First-principles data

r²SCAN+rVV10 gives the reaction Si-Si + H2S → Si-SH + H-Si of one molecule with one Si-Si bond in hydrogenated amorphous silicon carbide (a-SiC:H, 42 at.% H, Si$_{40}$C$_{44}$H$_{60}$ cell) (at one 2.39 Å bond picked for a low product, with the attacked Si bonded to 2 C and 2 Si, and the leaving Si to 1 H, 2 C and 1 Si at angles of 98°, 116° and 116° to the bond, at the transition state) (remark: the glass is a bond-switching model; other bonds change too) an imaginary vibrational frequency with the remaining glass atoms frozen of 942 cm⁻¹, a distance of the leaving Si from the Si under attack of 2.77 Å, a separation between the Si under attack and the incoming molecule's S of 2.86 Å, a S–H distance (S from the molecule, H the transferred atom) of 1.94 Å and a distance between the leaving Si and the transferred H of 2.04 Å.

r²SCAN+rVV10 gives the reaction Si-H + H2 → Si-H + H2 of one molecule with one Si-H bond in amorphous hydrogenated silicon carbonitride (a-SiCN:H) containing 21 at.% hydrogen (Si$_{46}$N$_{32}$C$_{26}$H$_{28}$ model) (at one 1.49 Å bond picked as typical, with the attacked Si bonded to 1 H, 1 N and 2 C, and the leaving H to 1 Si, at the transition state) (remark: the glass is a bond-switching model; other bonds change too) an imaginary vibrational frequency with the remaining glass atoms frozen of 1435 cm⁻¹, a distance between the attacked Si and the leaving H of 1.74 Å, a distance between the attacked Si and the attacking H of the molecule of 1.67 Å, a H···H distance (attacking atom of the molecule to transferred atom) of 1.11 Å and a H–H distance between the leaving and transferred atoms of 1.03 Å.